Simulation summary

formula; space group; system; method; result
BaRh2Zn; R3m; (11-20) face, d_slab = 8.7 Å; r²SCAN; density of states within about 0.2 eV of the Fermi level 0.961 states/eV per atom
Br6Na3V; C2; (100) face, d_slab = 13.4 Å; GGA-PBEsol; "density of states within about 0.2 eV of the Fermi level 0.731 states/eV per atom; spin polarisation near the Fermi level 100 %; largest spin moment on one atom 2.040 μB"
Sc2Cu2Sn; P4/mbm; (101) surface, 9.3 Å film; r²SCAN; density of states within about 0.2 eV of the Fermi level 0.671 states/eV per atom
Te4Ti5; I4/m; (110) face, d_slab = 7.1 Å; HSE; density of states within about 0.2 eV of the Fermi level 0.449 states/eV per atom